DFT results

[HSE06 on r²SCAN geometries] underdense amorphous InGaZnO4 of density 5.53 g/cm³, O atom (bonded to 1 In, 1 Ga and 1 Zn; 2.48 Å from the defect) at an O vacancy holding one H (charge -1; as H on metal; the missing O was bonded to 1 In, 1 Ga and 2 Zn; nearest metals Ga at 1.9 Å, Zn at 2.0 Å, In at 2.2 Å, Zn at 2.7 Å and Ga at 3.5 Å) (remark: such values missed their lab check; a learned potential made the glass; it may ionize in a larger cell; metals trap two of the electrons, and in HSE06 such forms are almost never as stable as charge +1): quadrupole coupling C_Q of ¹⁷O = -4.00 MHz